Computed values

r2SCAN+rVV10 gives tetragonal Rh4Sb2Sr (space group P4_2/mnm) a signed spin polarisation of the current (majority +, minority −) of 0.00 %, a square root of the Fermi-surface average of v_F² of 3.83 10⁵ m/s, an ωp,min over all directions of 2.49 eV, a ρ0λ of 15.3 10⁻¹⁶ Ω m², a ρλ along the best axis of 7.4 10⁻¹⁶ Ω m² and a product of bulk resistivity and mean free path along the least favourable axis of 33.0 10⁻¹⁶ Ω m².
r2SCAN+rVV10 predicts that tetragonal Pd2Sr3 (space group I4/mmm) has a signed spin polarisation of the current (majority +, minority −) of 0.00 %, a square root of the Fermi-surface average of v_F² of 5.06 10⁵ m/s, an ωp,min over all directions of 3.12 eV, a ρ0λ of 28.2 10⁻¹⁶ Ω m², a ρλ along the best axis of 27.8 10⁻¹⁶ Ω m² and a product of bulk resistivity and mean free path along the least favourable axis of 29.0 10⁻¹⁶ Ω m².
r2SCAN meta-GGA gives monoclinic Ba2Bi3In2 (space group C2/m) a signed spin polarisation of the current (majority +, minority −) of 0.00 %, an ωp,min over all directions of 0.69 eV, a maximum directional plasma frequency ωp,max of 2.15 eV, a ρ0λ of 85.2 10⁻¹⁶ Ω m², a ρλ along the best axis of 52.7 10⁻¹⁶ Ω m² and a product of bulk resistivity and mean free path along the least favourable axis of 436.9 10⁻¹⁶ Ω m².
r2SCAN+rVV10 predicts that Nb2CAs MAX phase (space group P63/mmc) has a signed spin polarisation of the current (majority +, minority −) of 0.00 %, a square root of the Fermi-surface average of v_F² of 6.74 10⁵ m/s, an ωp,min over all directions of 4.85 eV, a ρ0λ of 12.7 10⁻¹⁶ Ω m², a ρλ along the best axis of 10.7 10⁻¹⁶ Ω m² and a product of bulk resistivity and mean free path along the least favourable axis of 14.0 10⁻¹⁶ Ω m².